Calculated properties

| Compound | Symmetry | System | Functional | Remark | Result |
|---|---|---|---|---|---|
| monoclinic ZrO2 | P2_1/c | (001) surface plane, 10.4-Å-thick slab | PBE | - | E_vac − E_VBM 7.02 eV |
| HfWVC3 | P3m1 | - | PET-OMAD-S (machine-learned potential) | - | V/N 10.3 Å3/atom |
| alpha-alane (AlH3) | - | (11-20) surface plane, 9.0-Å-thick slab | PBE+D3 | doubtful: it includes the strain energy of another functional's geometry | surface energy γ 0.74 J/m^2 |
| CaCd2C3N6 | C2/m | - | PBEsol | doubtful | average electron effective mass 0.72 m_0 |
| Fe4Co6Mn5Ni | Fmmm | - | PBE | doubtful | formation enthalpy 0.00 eV/atom |
| CaCoAuAl9 | P-6m2 | neutral cobalt interstitial, 24 atoms per supercell, pure elements as reference | rSCAN | doubtful: it includes the strain energy of another functional's geometry | defect formation enthalpy ΔHf 0.04 eV |
| FeNiP | P-62m | neutral nickel-site vacancy, supercell size: 27 atoms | PBEsol | - | mean outward NN displacement Δr around the defect -0.111 Å; largest displacement magnitude among host-lattice atoms 0.166 Å |
| PtNi3Si4 | Amm2 | neutral interstitial oxygen atom, supercell size: 32 atoms | LDA | - | DOS within ~0.4 eV of EF 0.281 states/eV per atom |
| HfZr3Ti2N6 | Cm | - | PBEsol | - | cell length a 10.39 Å; lattice constant b 3.144 Å; unit cell dimension c 8.887 Å |
| Se | P3_121 | neutral interstitial oxygen atom, supercell size: 27 atoms | PBE+D3(BJ) | - | largest displacement magnitude among host-lattice atoms 0.475 Å |
| In5N2As3 | R3m | - | PET-OMAD-S (machine-learned potential) | without LO-TO splitting | maximum zone-center phonon frequency (no LO-TO splitting) 494 1/cm |
| MoRuN2 | Pnnm | (100) surface plane, 7.4-Å-thick slab | PET-MAD-S 1.6 (machine-learned potential) | - | surface energy γ 1.30 J/m^2 |
| HfMoP2 | Imm2 | - | PET-OMat-S (machine-learned potential) | without LO-TO splitting | maximum zone-center phonon frequency (no LO-TO splitting) 372 1/cm |
| alpha-AgGaO2 | R-3m | neutral Ga vacancy, 28-atom cell, from the pure elements | vdW-DF2 | doubtful: it includes the strain energy of another functional's geometry | defect formation enthalpy ΔHf 6.99 eV |
| Zn2STe | P3m1 | (11-20) surface plane, 4.0-Å-thick slab | LDA | - | conduction band minimum below the vacuum level 2.95 eV |
| InGaS2 | R3m | - | PBE+D3(BJ) | - | formation enthalpy -0.64 eV/atom |
| PbSn4Te5 | I4/mmm | (110) surface plane, 9.7-Å-thick slab | PBE | - | avg. NN distance rNN 3.132 Å; height difference between the highest and lowest nuclei in the film 6.496 Å; closest atom–atom distance 3.072 Å |
| NbMoS2Se2 | P-6m2 | - | rev-vdW-DF2 | - | DOS within ~0.4 eV of EF 0.404 states/eV per atom |
| Ni4GeSi3 | Pm | - | PBE | - | formation enthalpy -0.45 eV/atom |
| ZnSiN2 | R3m | carbon incorporated on the nitrogen sublattice (next to 1 Si), with 12.5% carbon and -1.2% equibiaxial strain parallel to (0001) in the ordered crystal's frame | PBEsol | - | cell length a 3.022 Å; unit cell dimension c 15.75 Å; mean distance between the dopant and the closest atom 1.736 Å; relative variation of the volume per atom 1.169 % |
| Zn3InAlO6 | R3m | neutral oxygen interstitial, supercell size: 33 atoms | PBEsol | - | largest displacement magnitude among host-lattice atoms 0.752 Å |
| In2GaP2As | Imm2 | - | r2SCAN | doubtful: it includes the strain energy of another functional's geometry | formation enthalpy -0.40 eV/atom |
| Al5InGa2P6As2 | P1 | - | r2SCAN | - | V/N 21.7 Å3/atom |
| LaCrO3 | R-3c | Fe substituting for Cr, 1 in 6 | PBE | - | total spin magnetic moment of the cell 2 Bohr magnetons; max. atomic spin moment ms 3.635 Bohr magnetons |